formula  symmetry  functional  remark  energy of mixing from CsBiSe2 and CsBiS2 in the R3m structure [meV/atom]
monoclinic Cs3Bi3SeS5  Cm, No. 8  r2SCAN+D4  doubtful: it includes the strain energy of another functional's geometry  1.708